Simulation summary

Ag2GeO3 (Imm2) was studied in SOGGA, where its D(E) averaged from about 0.2 eV below to about 0.2 eV above EF equals 0.091 states/eV per atom.
Al3 Ca2 Ga5 (Amm2, #38) (+2% (010) biaxial strain) was studied in BLYP, where its D(E) averaged from about 0.2 eV below to about 0.2 eV above EF equals 0.228 states/eV per atom.